First-principles data

1. tetragonal Nb5Si3 (niobium silicide) (I4/mcm), dilute Ca dopant: DFT-r2SCAN enthalpy of dissolution per Ca atom 1.10 eV, solution energy of Ca referenced to its chemical potential at saturation 1.83 eV, misfit volume of Ca 8.6 Å^3